Simulation summary

Calculations on ZrN (P63/mmc) (+1% uniaxial strain along [0001]) with GGA-PBEsol yield a mean transverse normal strain of -0.198 %.